DFT results

Mn5Si3-type Zr5Si3, Li_Si center, substituted fraction x = 1/12 by r2SCAN+rVV10 => density of states within about 0.4 eV of the Fermi energy 0.564 states/eV per atom
CoNiCu2 (P3m1) by PBEsol+DMFT => calculated band-gap energy 0.00 eV
Sn2Ge3SeTe4 (Imm2), (100) surface, 6.3 Å film by r2SCAN meta-GGA => electron affinity 4.52 eV
AgGaTe2 (silver gallium telluride) (R3m, #160), (11-20) face, d_slab = 4.4 Å by rMS-RPBEl => electron affinity 3.53 eV
BeCdSSe (P3m1), (11-20) surface, 5.7 Å film by HSE06 hybrid DFT => electron affinity 3.29 eV
Y2Ir3Ga (R-3m), Zn substituting for Ga, 1 in 4 by vdW-DF-cx (remark: doubtful: it includes the strain energy of another functional's geometry) => substitutional energy 0.71 eV
Cu2Te (C2/m) by HSEsol => density of states within about 0.4 eV of the Fermi energy 0.161 states/eV per atom
La2PtSn2(010) surface (C2/m, #12), d_slab = 9.3 Å by HSE06 hybrid DFT => calculated band-gap energy 0.00 eV
Ti5In6 (Immm), neutral Ti vacancy (site 3 of 3), 33-atom cell by r2SCAN meta-GGA => average outward breathing displacement of the defect's nearest neighbours -0.011 Å, largest displacement of a host atom 0.151 Å
TiNiCo6 (Fm-3m, #225) by MACE-MPA-0 (machine-learned potential) => atomic volume 11.3 Å³ per atom
SrSc4Zn5, film, in (110) orientation,, ≈7-Å-thick layer with the outermost Sr substituted by Ca, indices in the ordered crystal's lattice basis by r2SCAN meta-GGA => density of states within about 0.2 eV of the Fermi energy 0.824 states/eV per atom
Co3NiCu6 (C2, #5) by EAM (force field) => Hill shear modulus 59.90 GPa, VRH Young's modulus 155.9 GPa, maximum phonon frequency at Γ (simulation cell) 297.5 1/cm, Co2Cu3–Ni2Cu3 mixing energy (Immm endmembers as reference) 0.172 meV atom⁻¹, Voigt-Reuss-Hill Poisson ratio ν_VRH 0.302, longitudinal acoustic velocity (polycrystalline average) 4.872 km/s
MgCo (Fd-3m, #227) by DFT (PBEsol) => heat of formation 0.01 eV per atom
AgCuIn2S4(100) surface (I-42m, #121), d_slab = 14.1 Å by PET-OMat-S (machine-learned potential) => surface energy 0.81 J/m²
MoB3 (R-3m), P substituting for B, 1 in 24 by TM => density of states within about 0.4 eV of the Fermi energy 0.225 states/eV per atom
Zr2Si (I4/mcm), Pb substituting for Si, 1 in 8 by HSEsol => density of states within about 0.4 eV of the Fermi energy 0.391 states/eV per atom
V2ZnN (R-3m, #166), neutral vanadium-on-zinc antisite, 28-atom supercell by OFR2 => density of states within about 0.4 eV of the Fermi energy 0.621 states/eV per atom
NaYO2 (sodium yttrium oxide) (C2/c, #15), Vac_O^0 center (6-fold site), 32-atom simulation cell, with respect to the elemental phases by MACE-MPA-0+D3(BJ) (machine-learned potential) => defect formation energy 6.52 eV
SrScIn(100) surface (P4/nmm, #129), d_slab = 4.9 Å by HSE06 hybrid DFT (remark: doubtful: it includes the strain energy of another functional's geometry) => surface energy 0.83 J/m²
corundum-type Ti2O3 (R-3c), Pb substituting for Ti, 1 in 16 by HSE06 hybrid DFT => density of states within about 0.4 eV of the Fermi energy 0.145 states/eV per atom
rutile GeO2 (P42/mnm) by DFT (PBEsol) => calculated band-gap energy 1.56 eV; vs experimental value: band gap = 4.68 eV (rutile)
NbMnRuIr (F-43m, #216) by SevenNet-l3i5 (machine-learned potential) => B0 241 GPa
Au2Ag7InSn2 (Amm2, #38), Vac_Ag^0 center (next to 8 Ag and 4 Au), 36-atom supercell by DFT (PBEsol) (remark: doubtful) => density of states within about 0.4 eV of the Fermi energy 0.298 states/eV per atom
V3S2, Ti substituting for V (13-fold site) in a sheet, 16.7% Ti by HSE06 hybrid DFT => density of states within about 0.4 eV of the Fermi energy 0.470 states/eV per atom